compound & case & theory & result \\
\hline
first transition state in the aqueous cleavage of the Si-C bond of Si(CH2SiH3)(OH)2-CH2SiH3 (a cluster model of SiC or SiCO) by HF2⁻ & 3 further explicit waters, etchant at 1 mol/L, associative path; at this point: Si-F forms & ωB97M-V/SMD//B3LYP-D4 & Si–C(leaving group) Wiberg bond index 0.79; net atomic charge of the silicon centre from intrinsic atomic orbitals 1.69 e; leaving C atom charge (IAO) -1.10 e; WBI of the forming Si–F bond 0.17 \\
first intermediate in the aqueous cleavage of the Si-C bond of Si(OSiH3)(OH)2-CH3 (a cluster model of a low-k organosilicate) by water & 3 further explicit waters, in pure water, associative path; at this point: adduct & ωB97M-V/SMD//B3LYP-D4 & Si–C(leaving group) Wiberg bond index 0.77; net atomic charge of the silicon centre from intrinsic atomic orbitals 1.76 e; leaving C atom charge (IAO) -0.91 e \\
first transition state in the aqueous cleavage of the Si-C bond of Si(OH)2F-CH3 (a cluster model of a low-k organosilicate) by acid hydrolysis with H3O⁺ & 3 further explicit waters, etchant at 1 mol/L, associative path; at this point: Si-O forms & ωB97M-V/SMD//B3LYP-D4 & Si–C(leaving group) Wiberg bond index 0.81; net atomic charge of the silicon centre from intrinsic atomic orbitals 1.86 e; leaving C atom charge (IAO) -0.93 e; WBI of the forming Si–O bond 0.22 \\
second transition state in the aqueous cleavage of the Si-C bond of Si(OH)F2-CH2SiH3 (a cluster model of SiC or SiCO) by water & 3 further explicit waters, in pure water, associative path; at this point: Si-C breaks and 2 H transfers & ωB97M-V/SMD//B3LYP-D4 & Si–C(leaving group) Wiberg bond index 0.46; net atomic charge of the silicon centre from intrinsic atomic orbitals 1.90 e; leaving C atom charge (IAO) -1.08 e \\
first transition state in the aqueous cleavage of the Si-C bond of Si(OH)3-CH3 (a cluster model of a low-k organosilicate) by NH2O⁻ & 3 further explicit waters, etchant at 1 mol/L, associative path; at this point: Si-O forms & ωB97M-V/SMD//B3LYP-D4 & Si–C(leaving group) Wiberg bond index 0.78; net atomic charge of the silicon centre from intrinsic atomic orbitals 1.79 e; leaving C atom charge (IAO) -0.93 e; WBI of the forming Si–O bond 0.22 \\
the intermediate in the aqueous cleavage of the Si-C bond of SiF3-CH3 (a cluster model of a low-k organosilicate) by water & 3 further explicit waters, in pure water, associative path; at this point: adduct & ωB97M-V/SMD//B3LYP-D4 & Si–C(leaving group) Wiberg bond index 0.80; net atomic charge of the silicon centre from intrinsic atomic orbitals 1.95 e; leaving C atom charge (IAO) -0.95 e; bond order (Wiberg) of the new Si–O linkage 0.37 \\
the second transition state in the aqueous cleavage of the Si-C bond of SiF3-CH(SiH3)2 (a cluster model of SiC or SiCO) by water & 3 further explicit waters, in pure water, associative path; at this point: Si-C breaks and H transfer & ωB97M-V/SMD//B3LYP-D4 & Si–C(leaving group) Wiberg bond index 0.26; net atomic charge of the silicon centre from intrinsic atomic orbitals 1.98 e; leaving C atom charge (IAO) -1.30 e \\
second transition state in the aqueous cleavage of the Si-C bond of Si(CH2SiH3)2(OH)-CH2SiH3 (a cluster model of SiC or SiCO) by acid hydrolysis with H3O⁺ & 3 further explicit waters, etchant at 1 mol/L, dissociative path; at this point: Si-C breaks and H transfer & ωB97M-V/SMD//B3LYP-D4 & Si–C(leaving group) Wiberg bond index 0.06; net atomic charge of the silicon centre from intrinsic atomic orbitals 1.69 e; leaving C atom charge (IAO) -0.90 e \\
first transition state in the aqueous cleavage of the Si-C bond of Si(OH)3-C2H5 (a cluster model of a low-k film, as made or after a plasma) by water & 3 further explicit waters, in pure water, dissociative path; at this point: Si-C breaks and 3 H transfers & ωB97M-V/SMD//B3LYP-D4 & Si–C(leaving group) Wiberg bond index 0.42; net atomic charge of the silicon centre from intrinsic atomic orbitals 1.84 e; leaving C atom charge (IAO) -0.73 e \\
first transition state in the aqueous cleavage of the Si-C bond of Si(OSiH3)2(OH)-CH3 (a cluster model of a low-k organosilicate) by HF2⁻ & 3 further explicit waters, etchant at 1 mol/L, associative path; at this point: Si-F forms and H transfer & ωB97M-V/SMD//B3LYP-D4 & Si–C(leaving group) Wiberg bond index 0.81; net atomic charge of the silicon centre from intrinsic atomic orbitals 1.82 e; leaving C atom charge (IAO) -0.93 e; WBI of the forming Si–F bond 0.14 \\
second transition state in the aqueous oxidation of the Si-C bond of Si(OSiH3)3-CH3 (a cluster model of a low-k organosilicate) by H2O2 with F⁻ & 3 further explicit waters, etchant at 1 mol/L, its parts already together, multistep oxidation; at this point: C-O forms, Si-C breaks, O-O breaks and H transfer & ωB97M-V/SMD//B3LYP-D4 & Si–C(leaving group) Wiberg bond index 0.53; net atomic charge of the silicon centre from intrinsic atomic orbitals 1.79 e; leaving C atom charge (IAO) -0.79 e \\
the third transition state in the aqueous cleavage of the Si-C bond of SiF3-CH3 (a cluster model of a low-k organosilicate) by water & 4 further explicit waters, in pure water, associative path; at this point: Si-C breaks and H transfer & ωB97M-V/SMD//B3LYP-D4 & Si–C(leaving group) Wiberg bond index 0.42; net atomic charge of the silicon centre from intrinsic atomic orbitals 1.98 e; leaving C atom charge (IAO) -0.87 e \\
the third transition state in the aqueous cleavage of the Si-C bond of SiF3-CH3 (a cluster model of a low-k organosilicate) by HF2⁻ & 6 further explicit waters, etchant at 1 mol/L, associative path; at this point: Si-C breaks and H transfer & ωB97M-V/SMD//B3LYP-D4 & Si–C(leaving group) Wiberg bond index 0.40; net atomic charge of the silicon centre from intrinsic atomic orbitals 1.99 e; leaving C atom charge (IAO) -0.96 e \\